Al2In4ScYN8 in Fmm2 by DFT (PBE) (remark: doubtful: the cell and its end members may not have kept one structure) => energy of mixing from ScIn2AlN4 and YIn2AlN4 in the Pmm2 structure 2.434 meV/atom